Simulation summary

Ca2CuN in Cmcm
functional: r2SCAN
DOS at the Fermi level: 0.12 per eV per atom

AgSe6Ti3 in R-3
functional: r2SCAN
DOS at the Fermi level: 0.45 per eV per atom